Calculated properties

At the LDA level, TiVCrN3 (P3m1, No. 156) (remark: not the ground state) shows a total magnetic moment per atom of 0.31 μ_B/atom.
At the HSE06 level, PbPd5Ge (P4/mmm, No. 123) shows a formation energy from the elements of -0.60 eV/atom.